1. Al3AuRh2Zr3 (space group #189): DFT-r2SCAN density of electronic states g(E) within roughly 0.4 eV on either side of the Fermi level 0.376 states/eV per atom
2. ZrHf2S4Te2 (space group #164), neutral tellurium-site vacancy, calculated in a cell of 36 atoms: vdW-DF density of electronic states g(E) within roughly 0.4 eV on either side of the Fermi level 0.312 states/eV per atom
3. ordered SnS1.5Te0.5 (space group #156), aluminum-for-tin substitution (next to 3 S and 3 Te), site fraction 1/8: r²SCAN+D3(BJ) density of electronic states g(E) within roughly 0.4 eV on either side of the Fermi level 0.191 states/eV per atom
4. Au2RuY3 (space group #123), neutral gold-on-yttrium antisite defect (8-fold site), calculated in a cell of 24 atoms: DFT-r2SCAN density of electronic states g(E) within roughly 0.4 eV on either side of the Fermi level 0.501 states/eV per atom
5. Ga2CoMn (space group #139), neutral cobalt-site vacancy, calculated in a cell of 32 atoms: DFT-PBEsol density of electronic states g(E) within roughly 0.4 eV on either side of the Fermi level 0.723 states/eV per atom, spin polarisation of the electronic states near the Fermi level -0.87 %, net spin magnetization integrated over the cell 1.323 μ_B, largest local magnetic moment (spin contribution) 2.692 μ_B
6. Sr2Ni4SnSb3 (space group P-4m2), neutral Sn-on-Sr antisite, 30-atom cell: DFT-PBEsol density of electronic states g(E) within roughly 0.4 eV on either side of the Fermi level 0.558 states/eV per atom
7. AuHf4GeC2 (space group #38): LDA (VWN) density of electronic states g(E) within roughly 0.4 eV on either side of the Fermi level 0.451 states/eV per atom
8. Ru3Co6Cu5 (space group P3m1): DFT-r2SCAN density of electronic states g(E) within roughly 0.4 eV on either side of the Fermi level 0.803 states/eV per atom, spin polarisation of the electronic states near the Fermi level -21.92 %, largest local magnetic moment (spin contribution) 1.925 μ_B
9. Al7Ti (space group #12), neutral aluminum-site vacancy (site 4 of 4), calculated in a cell of 32 atoms: DFT-HSE06 density of electronic states g(E) within roughly 0.4 eV on either side of the Fermi level 0.413 states/eV per atom
10. ordered Hf0.75Ti0.25N (space group #12), neutral nitrogen-site vacancy (site 4 of 5), calculated in a cell of 48 atoms: DFT-PBEsol density of electronic states g(E) within roughly 0.4 eV on either side of the Fermi level 0.353 states/eV per atom
11. Sn3Pd2IrLa3 (space group #189), neutral interstitial lanthanum, calculated in a cell of 27 atoms: DFT-HSE06 density of electronic states g(E) within roughly 0.4 eV on either side of the Fermi level 0.347 states/eV per atom
12. Cu2La2O5 (space group #55): r²SCAN+D3(BJ) density of electronic states g(E) within roughly 0.4 eV on either side of the Fermi level 0.237 states/eV per atom
13. Ga2CrNb6 (space group #157): HISS density of electronic states g(E) within roughly 0.4 eV on either side of the Fermi level 0.656 states/eV per atom
14. In3Te4 (space group R-3m), Sn substituting for In (site 1 of 2), 1 in 12: rVV10 (remark: doubtful) density of electronic states g(E) within roughly 0.4 eV on either side of the Fermi level 0.325 states/eV per atom
15. AuMn2Zr3 (space group #123): DFT-HSE06 density of electronic states g(E) within roughly 0.4 eV on either side of the Fermi level 0.438 states/eV per atom
16. Al5AsSe4 (space group #71): DFT-HSE06 density of electronic states g(E) within roughly 0.4 eV on either side of the Fermi level 0.292 states/eV per atom
17. AlCo2Si2 (space group #164), lithium-for-aluminum substitution, 11.1% Li-doped: DFT-r2SCAN density of electronic states g(E) within roughly 0.4 eV on either side of the Fermi level 0.393 states/eV per atom
18. MoW6Nb (space group #123), scandium-for-niobium substitution, site fraction 1/4: DFT-PBEsol density of electronic states g(E) within roughly 0.4 eV on either side of the Fermi level 0.432 states/eV per atom
19. PtSn2TaSe8 (space group #6): r²SCAN+D3(BJ) density of electronic states g(E) within roughly 0.4 eV on either side of the Fermi level 0.217 states/eV per atom
20. Al4Ni2PtRu (space group #123): AM05 density of electronic states g(E) within roughly 0.4 eV on either side of the Fermi level 0.389 states/eV per atom
21. Zn2CuPdBa4 (space group #187): DFT-r2SCAN density of electronic states g(E) within roughly 0.4 eV on either side of the Fermi level 0.853 states/eV per atom
22. rhombohedral Ni3C, tantalum-for-nickel substitution, site fraction 1/24: DFT (LDA) density of electronic states g(E) within roughly 0.4 eV on either side of the Fermi level 0.601 states/eV per atom
23. Sn5Cu6Au (space group #6): DFT-PBEsol density of electronic states g(E) within roughly 0.4 eV on either side of the Fermi level 0.355 states/eV per atom
24. NiCuSn2 (space group Pmma): DFT-HSE06 density of electronic states g(E) within roughly 0.4 eV on either side of the Fermi level 0.363 states/eV per atom
25. ThSi2-type YSi2 (space group #141), antimony-for-silicon substitution, site fraction 1/36: OFR2 density of electronic states g(E) within roughly 0.4 eV on either side of the Fermi level 0.412 states/eV per atom
26. SnBa3N (space group #194), neutral nitrogen-site vacancy, calculated in a cell of 30 atoms: DFT-r2SCAN density of electronic states g(E) within roughly 0.4 eV on either side of the Fermi level 0.727 states/eV per atom
27. MoZrN2 (space group #187), sulfur-for-nitrogen substitution (next to 3 Mo and 2 Zr), site fraction 1/16: DFT-PBEsol density of electronic states g(E) within roughly 0.4 eV on either side of the Fermi level 0.470 states/eV per atom
28. ordered IrGa0.2Al0.8 (space group #123), neutral iridium-site vacancy (site 2 of 3), calculated in a cell of 40 atoms: EV93 density of electronic states g(E) within roughly 0.4 eV on either side of the Fermi level 0.235 states/eV per atom
29. AlNb4C3 MAX phase, cadmium-for-niobium substitution (3-fold site), 12.5% Cd-doped: WC density of electronic states g(E) within roughly 0.4 eV on either side of the Fermi level 0.324 states/eV per atom
30. hexagonal close-packed Ru, neutral hydrogen interstitial defect, calculated in a cell of 36 atoms: DFT-r2SCAN density of electronic states g(E) within roughly 0.4 eV on either side of the Fermi level 0.741 states/eV per atom
31. NbHfSeTe3 (space group #6), neutral niobium-site vacancy, calculated in a cell of 24 atoms: r²SCAN+rVV10 density of electronic states g(E) within roughly 0.4 eV on either side of the Fermi level 0.441 states/eV per atom
32. RhNb (space group #10): AM05 density of electronic states g(E) within roughly 0.4 eV on either side of the Fermi level 0.976 states/eV per atom